First-principles data

We ran r2SCAN meta-GGA on La4MgGa2 [R-3m] and found that its average QTAIM charge of La is 0.91 e, its average QTAIM charge of Mg is 0.38 e and its average QTAIM charge of Ga is -2.01 e. We ran r2SCAN meta-GGA on SrCuGe2 [Cmcm] and found that its average QTAIM charge of Sr is 1.38 e, its average QTAIM charge of Cu is -0.27 e and its average QTAIM charge of Ge is -0.55 e. When C16H16N2O4S [P21] is calculated with r²SCAN+rVV10, the average QTAIM charge of C is 0.09 e, the average QTAIM charge of H is 0.10 e, the average QTAIM charge of O is -0.90 e, the average QTAIM charge of N is -0.47 e and the average QTAIM charge of S is 1.38 e. When ScPd3Au4 [Immm] is calculated with r2SCAN meta-GGA, the average QTAIM charge of Sc is 1.71 e, the average QTAIM charge of Pd is -0.27 e and the average QTAIM charge of Au is -0.23 e. When Na4AgAuAs2 [C2/m] is calculated with r2SCAN meta-GGA, the average QTAIM charge of Na is 0.82 e, the average QTAIM charge of Ag is -0.22 e, the average QTAIM charge of Au is -0.69 e and the average QTAIM charge of As is -1.19 e. When LiLaSnTe3 [P21/m] is calculated with r²SCAN+rVV10, the average QTAIM charge of Li is 0.87 e, the average QTAIM charge of La is 1.71 e, the average QTAIM charge of Sn is 0.75 e and the average QTAIM charge of Te is -1.11 e. When Bi3CuO6 [P2/m] is calculated with r2SCAN meta-GGA, the average QTAIM charge of Bi is 1.95 e, the average QTAIM charge of Cu is 1.23 e and the average QTAIM charge of O is -1.18 e. We ran r²SCAN+U on RaSrCu2O4 [P4/mmm] and found that its average QTAIM charge of Ra is 1.56 e, its average QTAIM charge of Sr is 1.58 e, its average QTAIM charge of Cu is 0.99 e and its average QTAIM charge of O is -1.28 e.